Task: estimate the scalar-relativistic ωB97M-V result for a two-atom system of uncharged H and Li in free space (lowest-lying state found, measured from the free-atom dissociation limit) (remark: not checked against measurements).
Answer: pair interaction energy at an interatomic distance of 1.2 Å -1.762 eV

Q: What does HSE06 (partly with r²SCAN force constants) + T-matrix and Boltzmann transport give for the Zn$_{\mathrm{i}}$ defect in C in Fd$\bar{3}$m, no. 227 (neutral, defect concentration 1 × 10²⁰ cm⁻³) (remark: the same calculation in r2SCAN missed its lab check; from a small supercell, whose images affect the defect strongly)?
A: The lattice thermal conductivity reduction at room temperature is 82 % and the defect contribution to the thermal resistivity at room temperature is 1.8 m K/kW.

Task: estimate the PBEsol on r²SCAN+rVV10 geometries result for a free-standing ZrO$_{2}$ slab (parent phase: tetragonal P42/nmc, orientation: (001), cation layers: 6) (indexed in a 3.6 × 3.6 × 5.2 Å basis, double-sided H$_{2}$O adsorption, 4 per side per 26 Å² cell) (remark: not checked against measurements; it may have no barrier to the lower form; only metastable).
Answer: total energy referenced to the bulk monoclinic (P21/c) crystal and isolated H$_{2}$O molecules at T = 0 K -189.5 meV per cation

Q: What does r²SCAN+rVV10 give for P21/c HfO$_{2}$ (on a (001) polar-phase template at +1% epitaxial strain, each phase in its own minimum-energy orientation)?
A: The mean Born charge of hafnium is 5.13 e and the mean Born charge of oxygen is -2.57 e.